HCOOH* → CHOH* + O* on Ru(10-15) at a DMPD precoverage of 1.2 nm⁻², 1.69 nm² cell, dmpd: 2,4-dimethylpentadienyl
functional: optB88-vdW//rev-vdW-DF2
remark: the same calculation in rev-vdW-DF2 missed its lab check on clean surfaces' barriers; any barrier to entering the layer is left out
energy of the transition state relative to the gas-phase reactant: -0.49 eV